- Ta2VC3 in Immm, -1.5% biaxial strain in the (100) plane: DFT (LDA) distance from tantalum to the furthest atom in its first coordination sphere 2.191 Å, strain component in the direction normal to (100) 0.964 %
- orthorhombic ordered Hf0.5Ti0.5O2 in Cmmm, on the lattice of GeTiO4: MACE-MPA-0 (machine-learned potential) lowest zone-centre optic mode frequency (negative when imaginary) -136.7 cm⁻¹